First-principles data

* Hg4SeTe3 [R3m], neutral Hg interstitial, 32-atom cell, from the pure elements: DFT-LDA formation enthalpy 1.20 eV
* CdZn2O3 [P3m1], neutral O vacancy (site 4 of 6), 36-atom cell, from the pure elements: revPBE (remark: doubtful: it includes the strain energy of another functional's geometry) formation enthalpy 3.13 eV
* Ta3Ti [Fm-3m], neutral H interstitial, 32-atom cell, Ti-rich: GGA-PBE formation enthalpy -0.45 eV
* orthorhombic Al4Bi2O9 [Pbam], neutral O vacancy defect (VO) (site 3 of 4), 30-atom cell, from the pure elements: r²SCAN (remark: doubtful: it includes the strain energy of another functional's geometry) formation enthalpy 5.15 eV
* monoclinic Al6P4AsSb [Cm], neutral P on the Al site (PAl) (site 2 of 6), 36-atom cell, from the pure elements: SevenNet-l3i5 (machine-learned potential) formation enthalpy 2.40 eV
* tetragonal NbKO3 [P4mm], neutral O vacancy defect (VO) (next to 1 Nb), 30-atom cell, from the pure elements: SevenNet-l3i5 (machine-learned potential) formation enthalpy 4.81 eV
* SnGeSb4Te8 [C2/m], neutral Sb vacancy (site 2 of 2), 42-atom cell, from the pure elements: SevenNet-l3i5 (machine-learned potential) (remark: doubtful: it includes the strain energy of another functional's geometry) formation enthalpy 0.94 eV
* trigonal GeSi5C6 [P3m1], neutral C on the Ge site (CGe), 48-atom cell, from the pure elements: PBE+D3 (remark: doubtful: it includes the strain energy of another functional's geometry) formation enthalpy 1.96 eV
* rhombohedral ZrHfCN [R3m], neutral N vacancy defect (VN), 28-atom cell, from the pure elements: GGA-PBEsol formation enthalpy 3.15 eV
* tetragonal WGeSi [I4mm], neutral Ge vacancy defect (VGe), 27-atom cell, from the pure elements: GGA-PBEsol formation enthalpy 2.15 eV
* trigonal OsTiP [P31m], neutral Ti vacancy defect (VTi), 27-atom cell, from the pure elements: MACE-MPA-0 (machine-learned potential) formation enthalpy 2.81 eV
* cubic ordered Si0.875Ge0.125 [P-43m], neutral Ge vacancy defect (VGe), 32-atom cell, Ge-rich: PET-OMat-S (machine-learned potential) formation enthalpy 3.65 eV
* orthorhombic ordered AlP0.75Sb0.25 [Amm2], neutral P vacancy defect (VP) (site 1 of 2), 32-atom cell, from the pure elements: revPBE+D3(BJ) (remark: doubtful: it includes the strain energy of another functional's geometry) formation enthalpy 3.48 eV
* tetragonal FeLiP [P4/nmm], neutral Li vacancy defect (VLi), 24-atom cell, from the pure elements: GGA-PBEsol formation enthalpy 1.70 eV
* monoclinic BiSb3Te6 [Cm], neutral Te vacancy defect (VTe) (site 1 of 6), 30-atom cell, from the pure elements: DFT-LDA (remark: doubtful: it includes the strain energy of another functional's geometry) formation enthalpy 1.59 eV
* Heusler InMnNi2, neutral In on the Ni site (InNi), 32-atom cell, from the pure elements: PET-OMat-S (machine-learned potential) formation enthalpy 1.57 eV
* alpha-SnO, neutral Sn vacancy defect (VSn), 32-atom cell, O-rich: MACE-MPA-0 (machine-learned potential) (remark: doubtful: it includes the strain energy of another functional's geometry) formation enthalpy -1.24 eV
* cubic Sr3AsBr3 [Pm-3m], neutral Br self-interstitial (Br_i), 28-atom cell, from the pure elements: PET-OMat-S+D3(BJ) (machine-learned potential) formation enthalpy -1.86 eV
* CaIrO3 [Cmcm], neutral O vacancy (4-fold site), 30-atom cell, from the pure elements: GGA-PBE formation enthalpy 3.51 eV
* GeSi15 [P3m1], neutral Si interstitial, 48-atom cell, Ge-rich: GGA-PBEsol (remark: doubtful) formation enthalpy 3.21 eV
* GeSi3 [Pmm2], neutral Si interstitial, under +1% of biaxial strain in the (100) plane ({110} on the underlying cubic axes), 32-atom cell, Si-rich: PET-OMAD-S (machine-learned potential) formation enthalpy 3.12 eV
* orthorhombic Na2SeO4 [Fddd], neutral Se vacancy defect (VSe), 28-atom cell, from the pure elements: r²SCAN+rVV10 (remark: doubtful: it includes the strain energy of another functional's geometry) formation enthalpy 10.66 eV
* Ag, neutral C interstitial (C_i), 27-atom cell, from the pure elements: PET-OMAD-S (machine-learned potential) formation enthalpy 4.10 eV
* rhombohedral PdRuSi4 [R-3m], neutral Ru vacancy defect (VRu), 24-atom cell, from the pure elements: GGA-PBE formation enthalpy 1.64 eV